Simulation summary

compound & system & functional & remark & solute-to-nearest-Ni distance for the Mo solute [Å] & solute-to-nearest-Ta distance for the Mo solute [Å] & solute-to-nearest-Al distance for the Mo solute [Å] & Bader charge of the Mo solute [e] & m_Hirshfeld of the Mo solute [μB] & volume of the Voronoi polyhedron around the Mo solute [Å^3] \\
\hline
Mo in place of Al at the NiAl(110)/Ta(110) (bcc) coincidence interface & most stable site, one solute atom per 0.70 nm², matched at 2:3 surface cells, rotated by 0°, Ta strained by 0.1% and 0.1% & r2SCAN & an idealized interface, with no sites tried inside the Ta & 2.49 & 2.56 & 2.86 & 0.07 & 0.00 & 13.7 \\